| formula | space group | case | theory | remark | me* [m_0] | measured |
|---|---|---|---|---|---|---|
| SnPbRb₂Br₆ | No. 123 | - | revPBE+D3(BJ) | - | 0.16 | - |
| ordered GaP₀.₂As₀.₆Sb₀.₂ | No. 8 | - | GGA-PBEsol | - | 0.03 | - |
| MgPbS₂ | No. 160 | - | GGA-PBE | - | 0.78 | - |
| AgScSSe | Cc | - | LDA | - | 0.83 | - |
| TiO₂(B) | - | +2.4% biaxial strain in the (001) plane, other dimensions held | GFN1-xTB (tight binding) | doubtful | 2.80 | unstrained TiO2 (anatase, I41/amd): electron mass 1 m_e (approximate) |
| SnRbCsF₆ | No. 156 | -1% biaxial strain in the (10-10) plane | LDA | - | 0.66 | - |
| CdSn₃O₄ | No. 12 | - | GGA-PBE | - | 0.50 | - |
| AlYScN₃ | No. 156 | - | GGA-PBEsol | - | 0.32 | - |
| ordered Ge₂.₅Si₀.₅N₄ | No. 166 | - | r2SCAN+rVV10 | - | 0.38 | - |
| ordered Cd₀.₅Zn₀.₅Te | No. 160 | - | LDA | - | 0.07 | - |
| TaAlBa₂O₆ | No. 123 | -1% biaxial strain in the (001) plane | RPBE | doubtful | 0.42 | - |
| Ba2LiScO4 | P4/mmm | - | GGA-PBEsol | - | 0.51 | - |
| HfSiZr₂O₈ | No. 121 | - | GGA-PBE | - | 1.54 | - |
| Cs2AgInCl6 | Fm-3m | on the lattice of Cs2AgInBr6 | GGA-PBEsol | - | 0.27 | - |
| Bi₂Se₃ | No. 62 | - | r2SCAN+rVV10 | - | 0.44 | Bi2Se3 (R-3m): electron mass 0.155 m_e |
| SiSn | P3m1 | -1.5% biaxial strain in the (0001) plane, other dimensions held | GGA-PBE | doubtful: the gap is so narrow that the bands may be inverted | 0.16 | - |